Simulation summary

With r²SCAN+rVV10//rev-vdW-DF2, we obtain for the reaction Me-amd* + O* → CH3NC(CH3)NCH2* + OH* on Ru(10-11) (Me-amd: N,N'-dimethylacetamidinate) (remark: the same calculation in rev-vdW-DF2 missed its lab check) a ΔE‡ from the separately adsorbed reactants of 1.52 eV. Calculations on the reaction MoO(OH)Br2* + H* → MoOBr2* + H2O* on Mo(321) with optB88-vdW//rev-vdW-DF2 (remark: the same calculation in rev-vdW-DF2 missed its lab check; only an estimate, as no saddle converged; further bonds break past the saddle) yield a ΔE‡ from the separately adsorbed reactants of 1.41 eV.